| Compound | System | Theory | Ionization energy [eV] |
|---|---|---|---|
| germanium monoxide | 2D form | MS2 | 5.86 |